| formula | case | theory | remark | min E_seg vs. substitutional solute in bulk CoSi₂ (E_seg < 0: segregation favored) [eV] |
|---|---|---|---|---|
| magnesium substituted for silicon at the Σ11 (113)[1-10] symmetrical tilt grain boundary in fluorite-structured CoSi₂ | one impurity atom per 0.94 nm² | r²SCAN | not checked against measurements | -1.24 |